First-principles data

crystal	space group	functional	remark	net magnetization [μB per atom]
orthorhombic Al1 Au1 Ca1	Pnma	DFT (r2SCAN)	-	0.0
orthorhombic Pd2 Si1 Tm1	Pnma	DFT (r2SCAN)	4f moments left out	0.0
orthorhombic Au1 F7 Mg1	Imma	DFT (r2SCAN)	-	0.0
CaPt4Be4	P42/n	DFT (r2SCAN)	-	0.0
monoclinic Br2 Co5 S4	Pm	r2SCAN+rVV10	-	0.3
tetragonal cadmium indium selenide	P-42m	HSEsol	-	0.0
rhombohedral Br2 In1 K1	R-3m	r2SCAN+rVV10	-	0.0
orthorhombic Ce3 Pd4 Si4	Immm	DFT (r2SCAN)	the magnetic order is undecided	0.0
CsRbAu2I6	I-4m2	r2SCAN+rVV10	-	0.0
BiInTe2	R-3m	r2SCAN+rVV10	-	0.0
triclinic Na1 Te4	P-1	r2SCAN+rVV10	-	0.0
cubic Ru2 Sb1	Fm-3m	r2SCAN+rVV10	-	0.4